Computed values

α-cristobalite SiO2(101) surface with 4.9 single silanol groups per nm², band of the Si-O stretch of OH bonded to Si (2 modes per cell) at the reacting site before the step Hf-O-H* + SiH(NMe2)3 → Hf-O-SiH(NMe2)2* + HNMe2 (earlier: HfCl4 binds at O-H and loses Cl as HCl, then H2O replaces the grafted group's Cl with OH, releasing HCl (three times)), cell area 1.6 nm²
functional: DFT-PBEsol
remark: not checked against measurements; rough, from few k-points
infrared intensity per cell, sum of the two in-plane polarizations: 180 km/mol